DFT results

PBEsol predicts that Rb$_4$K$_8$SbAsBi$_2$ (Imm2) (at 2 GPa) has an a of 5.949 Å, a b-axis lattice constant of 20.20 Å, a unit-cell edge length c of 10.30 Å, a crystal density of 3.406 g/cm3, a mean distance to the closest neighbouring atom of 3.336 Å and a distance from arsenic to the closest atom in its first coordination shell of 3.234 Å.

LDA gives MoZr$_5$N$_5$ (C2/m) (keeping the HfZr$_5$N$_5$ lattice) a mean density of states in a window of roughly ±0.4 eV centred on E$_F$ of 0.525 states/eV per atom.

PET-OMAD-S (machine-learned potential) gives Sr$_2$Cu$_2$O$_5$ (Pbam) a volume per atom of 12.1 Å3/atom.

PBEsol gives CoNiB (Aem2) a formation energy from the elements of -0.31 eV/atom.

LDA predicts that ordered Sn$_{0.5}$Si$_{0.5}$O$_2$ (F$\bar{4}$3m) has an effective mass of electrons of 0.50 m_0.

r2SCAN predicts that RuAl$_3$ (P6$_3$/mmc) has a volume per atom of 15.2 Å3/atom.

PET-OMAD-S (machine-learned potential) predicts that Cu$_3$AgCd$_2$Si$_2$Se$_8$ (C2) has an incompressibility of 63 GPa.

r2SCAN predicts that YScAu2Si2 (P3m1) (at 4 GPa) has a mean density of states in a window of roughly ±0.2 eV centred on E$_F$ of 0.446 states/eV per atom.